First-principles data

L21 SnFe2Ti, (001) in-plane biaxial strain of -0.5% by GGA-PBEsol (remark: without LO-TO splitting) => maximum zone-center phonon frequency (no LO-TO splitting) 277 cm⁻¹
AuScAg2 (space group Fm-3m) by GGA-PBE => calculated VBM–CBM gap 0.00 eV
Sn3Ge3As8 (space group R3) by PBE+D3 => volume 26.3 A^3/atom
ordered Cd0.5Zn0.5S (space group P3m1) by LDA => calculated direct band gap 0.956 eV